Simulation summary

PBE+D3(BJ) run on HfSSe (P3m1), (0001) biaxial strain, ε∥ = +1.5%, ε⊥ = 0 finished: mean distance to the nearest neighbour = 2.595 Å, shortest distance from Hf to its first shell of neighbours = 2.551 Å, longest distance from Hf to its first shell of neighbours = 2.684 Å
GGA-PBEsol run on NiCu4 (R-3m), +3.6% shear deformation between [1-100] and [0001] finished: mean distance to the nearest neighbour = 2.475 Å, shortest distance from Ni to its first shell of neighbours = 2.461 Å, longest distance from Ni to its first shell of neighbours = 2.513 Å
GGA-PBE run on ReSTe (F-43m), (001) biaxial strain, ε∥ = +1.5%, ε⊥ = 0 finished: mean distance to the nearest neighbour = 2.514 Å, shortest distance from Te to its first shell of neighbours = 2.846 Å, longest distance from Te to its first shell of neighbours = 2.859 Å
GGA-PBE run on Rb4CrPtF12 (R-3m), lattice parameters set to K4CrPtF12 values finished: mean distance to the nearest neighbour = 2.144 Å, mean distance from the Rb site to its 12 nearest neighbours = 3.003 Å
GGA-PBEsol run on Nb4C3Si (P63/mmc), +2.4% shear deformation between [0001] and [1-100] finished: mean distance to the nearest neighbour = 2.235 Å, shortest distance from C to its first shell of neighbours = 2.148 Å, longest distance from C to its first shell of neighbours = 2.267 Å
rev-vdW-DF2 run on ordered Sn0.25Ge0.75S0.25Se0.75 (Pm), +3.6% strain along the [010] axis, no transverse cell relaxation finished: mean distance to the nearest neighbour = 2.571 Å, shortest distance from Ge to its first shell of neighbours = 2.402 Å, longest distance from Ge to its first shell of neighbours = 2.646 Å
r²SCAN run on PtSSe, sheet, -3% biaxial strain in its plane finished: mean distance to the nearest neighbour = 2.408 Å, height between the outermost atoms = 2.783 Å, shortest distance from Se to its first shell of neighbours = 2.479 Å, longest distance from Se to its first shell of neighbours = 2.487 Å
r²SCAN run on SrPbTi2O6 (P4/mmm), (001) biaxial strain, ε∥ = +1%, ε⊥ = 0 finished: mean distance to the nearest neighbour = 2.134 Å, shortest distance from Pb to its first shell of neighbours = 2.804 Å, longest distance from Pb to its first shell of neighbours = 2.816 Å
GGA-PBEsol run on CSi7 (Amm2), +1% strain along the [010] axis, no transverse cell relaxation finished: mean distance to the nearest neighbour = 2.148 Å, shortest distance from C to its first shell of neighbours = 1.998 Å, longest distance from C to its first shell of neighbours = 2.117 Å
GGA-PBEsol run on MoSSe, 2D slab finished: mean distance to the nearest neighbour = 2.435 Å, height between the outermost atoms = 3.224 Å, lattice constant a = 3.202 Å, mean distance from the Mo site to its 6 nearest neighbours = 2.454 Å
GGA-PBE run on ordered MnSi0.25Ge0.75 (R3), (11-20) biaxial strain, ε∥ = +3%, ε⊥ = 0 finished: mean distance to the nearest neighbour = 2.428 Å, shortest distance from Ge to its first shell of neighbours = 2.427 Å, longest distance from Ge to its first shell of neighbours = 3.025 Å
r²SCAN+D3(BJ) run on AuGaS2 (P3m1), lattice parameters set to InGaS2 values finished: mean distance to the nearest neighbour = 2.346 Å, mean distance from the Au site to its 4 nearest neighbours = 2.361 Å